Calculated properties

Compound & Symmetry & System & Method & Remark & Result \\
\hline
Ge2RhYZn & I-4m2 & (100) slab, 4.0 Å thick & rMS-RPBEl & - & DOS within ~0.2 eV of E_F 0.491 states/eV per atom \\
AlBaSi2Zn & I-4m2 & - & r2SCAN+SOC & - & DOS within ~0.2 eV of E_F 0.376 states/eV per atom \\
Ag4Cu & - & (0001) film, about 11 Å thick ({111} on the underlying cubic axes), with Au for the outermost Ag & HISS & - & DOS within ~0.2 eV of E_F 0.232 states/eV per atom \\
PtPdTeSe3 & Pc & (010) surface, 18.0 Å film & MGGAC & - & DOS within ~0.2 eV of E_F 0.368 states/eV per atom \\
MgSb2Zr & P-3m1 & - & r2SCAN & - & DOS within ~0.2 eV of E_F 0.295 states/eV per atom; average v_F 5.555 10⁵ m/s \\
Bi2InSbTe6 & Imm2 & (010) slab, 9.5 Å thick & BEEF-vdW & - & DOS within ~0.2 eV of E_F 0.589 states/eV per atom \\
Au2Nb2V & I4/mmm & - & r2SCAN & - & DOS within ~0.2 eV of E_F 0.730 states/eV per atom \\
CaNi4Sb2 & P42/mnm & (100) surface, 7.5 Å film & r2SCAN & - & DOS within ~0.2 eV of E_F 0.900 states/eV per atom \\
La2YNi2B2N3 & I4/mmm & (100) surface, 5.5 Å film & vdW-DF2 & doubtful & DOS within ~0.2 eV of E_F 0.587 states/eV per atom \\
Hf4N5Nb & I4/m & (001) slab, 4.5 Å thick & HSE06 & doubtful & DOS within ~0.2 eV of E_F 0.244 states/eV per atom \\
Pd4BiAs3 & Imm2 & - & PBEsol & - & DOS within ~0.2 eV of E_F 0.401 states/eV per atom; G_VRH 31.72 GPa; E_VRH 88.09 GPa; Poisson's ratio (Voigt–Reuss–Hill average) 0.389; polycrystalline P-wave velocity 4.189 km s⁻¹; transverse elastic wave velocity in the polycrystal 1.789 km s⁻¹ \\
MgPtSc & P-62m & (10-10) slab, 12.3 Å thick & r2SCAN+SOC & - & DOS within ~0.2 eV of E_F 0.722 states/eV per atom \\
TiCo8 & I4/mmm & (110) surface, 10.5 Å film & PBEsol & - & DOS within ~0.2 eV of E_F 1.134 states/eV per atom; spin polarization around the Fermi energy -67.21 %; largest atomic spin magnetic moment 1.623 μB \\
CGaV2 & P63/mmc & - & r2SCAN+SOC & - & DOS within ~0.2 eV of E_F 0.567 states/eV per atom \\
Pd3Bi & Pmma & (100) surface, 21.1 Å film & r2SCAN & - & DOS within ~0.2 eV of E_F 0.469 states/eV per atom \\
Sc3SnO & P4/mbm & (100) surface, 9.2 Å film & r2SCAN & - & DOS within ~0.2 eV of E_F 1.089 states/eV per atom \\
thorium(IV) carbide & - & slab cut parallel to the (001) plane, approx. thickness 8 Å, Nb instead of the outermost Th & PBEsol+SOC & - & DOS within ~0.2 eV of E_F 0.587 states/eV per atom \\
Al4Co2Ir & R-3m & (0001) slab, 6.5 Å thick & HSE06 & - & DOS within ~0.2 eV of E_F 0.489 states/eV per atom \\
Pd2Zn2Zr & - & slab cut parallel to the (100) plane, around 11 Å in thickness, indices relative to the ordered structure's axes & PBEsol & - & DOS within ~0.2 eV of E_F 0.694 states/eV per atom \\
GaIn2Te3 & I4/mmm & (100) slab, 6.4 Å thick & PBEsol & - & DOS within ~0.2 eV of E_F 0.364 states/eV per atom \\
Co4Ni8Pt & C2/m & (100) slab, 7.8 Å thick & r2SCAN & - & DOS within ~0.2 eV of E_F 0.938 states/eV per atom; spin polarization around the Fermi energy -72.40 %; largest atomic spin magnetic moment 2.175 μB \\
ZrPtSi2 & Cmcm & (001) surface, 7.8 Å film & r2SCAN & - & DOS within ~0.2 eV of E_F 0.506 states/eV per atom \\
MoNi2Zn & P4/mmm & - & r2SCAN & - & DOS within ~0.2 eV of E_F 0.698 states/eV per atom; average v_F 3.646 10⁵ m/s \\
CoGaTi2 & P4/mmm & (110) slab, 7.8 Å thick & HSE06 & - & DOS within ~0.2 eV of E_F 0.463 states/eV per atom \\